| Formula | Space group | Method | Average volume per atom [Å³/atom] |
|---|---|---|---|
| BeAg₂SiTe₄ | I-42m, no. 121 | DFT-r2SCAN | 28.2 |